First-principles data

At the r2SCAN+rVV10 level, lanthanum ruthenium germanide (LaRuGe) (space group P4/nmm, no. 129) shows a net magnetization of 0.00 Bohr magnetons per atom.
According to r²SCAN, intermetallic BaPd<sub>2</sub>Pb<sub>2</sub> (space group I4/mmm, no. 139) has a ρ of 9.34 g/cc, an E<sub>coh</sub> per atom of 3.74 eV/atom and a DOS at the Fermi level of 0.65 per eV per atom.
According to r2SCAN+rVV10, rock-salt rubidium fluoride has a calculated band gap of 6.35 eV. In the lab, it shows a band gap of 10.4 eV.
According to r²SCAN, Ta<sub>4</sub>BP (space group I422, no. 97) has a cell volume per atom of 14.5 Å^3/atom.